Computed values

crystal; space group; system; functional; remark; hole eff. mass (directional harmonic avg.) [m_0]
magnesium acetylide; P4₂/mnm, #136; ε_biax = +0.75% in the (110) plane; HSE06 hybrid DFT; doubtful; 1.329
Sn₃TiS₇Se; R3m, #160; +2% [0001] uniaxial strain, lateral dimensions fixed; WC; doubtful; 1.289